Calculated properties

Compound & Case & Method & Remark & Zn 1s XPS binding energy shift (initial-state approximation) referenced to the mean of all Zn sites in the defect-free film [eV] & Initial-state Zn 1s core-level binding energy shift relative to the same atom in the defect-free structure [eV] \\
\hline
amorphous InGaZnO$_4$ generated with a cooling rate of 270 K/ps & Zn atom (with a share of the trapped electrons; neighbours O at 1.85, 2.08 and 2.13 Å; nearest metal In at 2.53 Å; 4.87 Å from the defect) at interstitial H (charge -1; as a hydroxyl; nearest metals Zn at 2.1 Å, Ga at 2.3 Å, Ga at 2.5 Å, In at 2.9 Å and In at 3.2 Å) & r²SCAN & not checked against measurements; a learned potential made the glass; metals trap two of the electrons, and in HSE06 such forms are almost never as stable as charge +1; includes a lasting rearrangement of the glass; without the cell's charged background, about 0.2 eV higher per unit of positive charge; with the core hole its sign may differ & 1.11 & 0.81 \\